{"compound": "monoclinic zirconium dioxide", "system": "Ge-O pair (Ge_Zr–O_i), charge +2, at a 3-fold site of O, C1 symmetry", "method": "HSE06 at r2SCAN's lattice", "shortest O–O bond length at the defect [Å]": 1.443, "2nd-shortest O-O bond length at the defect [Å]": 1.454}
{"compound": "cubic Y2O3", "space_group": "Ia-3", "system": "interstitial O, charge 0, C1 symmetry", "method": "PBEsol at r2SCAN's lattice", "O–O bond length at the defect [Å]": 1.469}
{"compound": "corundum (aluminum oxide)", "system": "Y-O pair (Y_Al–O_i), charge +1, C1 symmetry", "method": "PBEsol at r2SCAN's lattice", "O–O bond length at the defect [Å]": 1.368}
{"compound": "bare InP (110) substrate", "system": "O atom (bonded to O, and to P of the surface) of intact adsorbed O2, coverage 0.68 per nm²", "method": "r2SCAN+rVV10", "remark": "a bond of the surface opens", "d(O–O) [Å]": 1.55, "d(O–P_surf) [Å]": 1.68, "z − z(top heavy atom of the adsorbate-free surface) [Å]": 0.4}
{"compound": "amorphous SiO2 with 4.1 F atoms/nm²", "system": "O atom (bonded to O and Si of the surface) of adsorbed atomic O, coverage 0.69 per nm²", "method": "r2SCAN+rVV10", "remark": "one small patch, and a learned potential made the glass; the surface is metastable, as it has a lower form; a bond of the surface opens", "adsorbate–surface O–O bond length [Å]": 1.46, "d(O–Si_surf) [Å]": 1.66, "z − z(top heavy atom of the adsorbate-free surface) [Å]": -1.9}